Computed values

an O vacancy holding two H in amorphous In-Ga-Zn oxide (In:Ga:Zn = 10:1:1) (mean over sites) was studied in DD-PBE0 + transition-state theory with r²SCAN prefactors (remark: a learned potential made the glass; not checked against measurements; in r2SCAN it would probably ionise first at some sites; a larger cell would probably lower r2SCAN's barrier at most sites), where its log10 of the lowest-barrier hop's rate per second (charge 0, from two H on metals to one H on metal and a hydroxyl, at 100 °C) equals -5.5, its log10 of the lowest-barrier hop's rate per second (charge 0, from two H on metals to one H on metal and a hydroxyl, at 250 °C) equals -0.1 and its log10 of the lowest-barrier hop's rate per second (charge 0, from two H on metals to one H on metal and a hydroxyl, at 400 °C) equals 2.9.
An O atom (in ClH2HfO2; bonded to H and Hf; one of 2 alike) of the adsorbed product of the step O-HfCl2(OH)* + H2O → O-HfCl(OH)2* + HCl (earlier: HfCl4 binds at O-H and loses Cl as HCl, then H2O replaces the grafted group's Cl with OH, releasing HCl) on hydroxylated α-cristobalite SiO₂(101) (single silanols, 4.9 OH/nm²) (adsorbate coverage of 0.61 per nm²) was studied in HSE06 ΔSCF on r²SCAN+rVV10 geometries (remark: not checked against measurements; the product may have lower forms), where its core-level O 1s binding-energy shift (relative to O bonded to 2 H in gaseous H2O) equals -1.99 eV.
HF attack on a GeH(SiH₃)(OH)-SiH₃ cluster representing SiGe with Ge–Si bond rupture in aqueous medium (microsolvated by 3 extra waters, 1 mol/L etchant, associative route) was studied in LC-ωPBE-D3(BJ)/SMD//B3LYP-D4 (remark: this method missed its lab check; the change with temperature is unreliable; ωB97M-V's barriers for Ge and SiGe are far above those from measured etch rates), where its log10 of the Eyring rate per bond in s⁻¹ (80 °C, 1 mol/L of etchant) equals -13.3.
Within DFT (PBEsol), polar o-ZrO₂ co-doped on the cation sublattice with Sc (6.25%) and Ta (6.25%) (0 GPa, one Zr₂₈Sc₂Ta₂O₆₄ quasirandom supercell, lowest of the unconstrained ferroelectric switching paths found, 32 formula units) (remark: not checked against measurements) is found to have a switching barrier of 41.2 meV per formula unit.